First-principles data

An I atom (bonded to 2 Hf of the surface) of reacted TiI4 (split into I3Ti (on Hf and O) and I (on Hf)) on bare monoclinic-phase HfO2 (-111) substrate (coverage 0.76 per nm²) was studied in HSE06 ΔSCF on r²SCAN+rVV10 geometries (remark: its lab check passed, but had no case like this; other products may be lower), where its I 3d5/2 core-level binding energy (CLBE, from the surface's pre-adsorption vacuum level, aligned to one measured peak) equals 624.07 eV. Within rev-vdW-DF2, a stepped Rh(211) slab with one H-for-Rh substitution in its topmost atomic plane (H sits at the side of the vacancy, whose formation is included) (remark: this method missed its lab check on pure metals) is found to have a replacement energy of Rh by H, with ½ H2(g) as the H source and solid Rh as the Rh reservoir of -0.21 eV and a segregation energy E_seg with respect to the same type of site at a depth of 4.5 Å (negative if this site is favoured) of -2.05 eV. Interstitial Au (Au_i) in 4H-SiC (P63mc) (4H polytype, charge +1, no free-carrier scattering, 1e20 defects/cm³, averaged over directions) was studied in r²SCAN + T-matrix and Boltzmann transport (remark: this method missed its lab check on dopants that give free carriers; the defect's scattering is probably a little low; rough, as a distortion around the defect is nearly unstable; its structure depends on the supercell's size), where its LTC at 300 K with the defect modelled as massless and altering only the interatomic force constants equals 134 W/m·K. Interstitial P (P_i) in rhombohedral LaAlO3 (R-3c) was studied in r²SCAN with HSE06 band edges (remark: a lower state may be missing; r2SCAN misplaces the host's 4f levels; the host's gap may be too narrow), where its (+1/+3) charge transition level above the VBM equals 3.02 eV, its (+1/+3) charge transition level below the CBM equals 2.30 eV, its (-1/+1) charge transition level above the VBM equals 3.70 eV and its (-1/+1) charge transition level below the CBM equals 1.62 eV. Solute Re atoms in B2 Zr1 (P6/mmm) (rich limits set by the pure elements or spontaneous vacancies, ignoring other compounds) was studied in optB86b-vdW on r²SCAN geometries (remark: the same calculation in r2SCAN missed its lab check; may not be converged with the cell's size; this route is in doubt), where its activation energy for Zr-vacancy-mediated diffusion at equilibrium under Zr-rich conditions, referenced to the most stable site equals 10.49 eV and its equilibrium activation energy for diffusion by the Zr vacancy mechanism, relative to its most stable site (B-rich limit) equals 7.33 eV. the reaction CH3CH(CH3)OH* → CH3CH(CH3)O* + H* on Ir(111) precovered with 2.9 CH2CHCH2 per nm² (1.03 nm² cell) was studied in harmonic transition-state theory on RPBE//rev-vdW-DF2 (remark: the layer rearranges into a higher form than its reference, and a lower one may exist; may be too fast, as any rise to the separated fragments isn't counted; the reactant is unbound in this method, so this means little), where its log10 of the forward rate coefficient in s⁻¹ at 200 °C equals 7.5, its log10 of the forward rate coefficient in s⁻¹ at 300 °C equals 8.4 and its log10 of the forward rate coefficient in s⁻¹ at 400 °C equals 9.0. Within RPBE at r²SCAN's lattice, As on a lattice site paired with interstitial C (As_C–C_i) in cubic diamond (C) (charge -1, Cs symmetry, local vibrational mode: the highest of 5 found about its light atoms, mainly a stretch of C-C) (remark: the defect has a further local mode, which wasn't calculated) is found to have an ω_harm of 1832 1/cm. The reaction Si-O + HCl → Si-Cl + H-O of one molecule with one Si-O bond in amorphous SiO2 of low density (at one 1.62 Å bond picked as typical, with the attacked Si bonded to 4 O, and the leaving O to 2 Si at an angle of 129° to the bond) was studied in r²SCAN on r²SCAN+rVV10 geometries (remark: barely checked against measurements; the glass is a bond-switching model; probably about 0.2 eV too low, to judge by coupled cluster on molecules), where its energy of the transition state with respect to the separated reactants (free molecule and glass) equals 1.80 eV and its barrier to reaction from the molecule's energetically most favourable state beside the bond equals 1.88 eV.